1. trigonal Ni9Ga3BC2 (P-3m1): PET-OMat-S (machine-learned potential) (remark: doubtful: the cell and its end members may not have kept one structure) mixing enthalpy with respect to Pm-3m Ni3GaC and Pm-3m Ni3GaB 1.058 meV/atom